Simulation summary

According to HSE06, the (010) surface of NbW2Mo3 (Cmmm) (19.0 Å film) has a calculated band gap of 0.00 eV.
According to HSE12s, YbPdPb (P-62m) has a calculated band gap of 0.00 eV.
According to r²SCAN, a trigonal InBSb2(11-20) slab (P3m1) (8.1 Å slab) has a calculated band gap of 0.38 eV.
According to HSE06, rhombohedral K3RbCdP2 (R3m) has a calculated band gap of 1.39 eV.
According to PBEsol, trigonal CaMg2PBi (P3m1) has a calculated band gap of 0.60 eV.
According to PBEsol+DMFT, a trigonal CsScMnBr6(11-20) slab (P312) (10.2 Å slab) has a calculated band gap of 2.62 eV.
At the HSEsol level, monoclinic Ca3Zn2Ge4 (C2/m) shows a calculated band gap of 0.00 eV.
According to TM, an orthorhombic MgGa(110) slab (Cmcm) (11.0 Å slab) has a calculated band gap of 0.00 eV.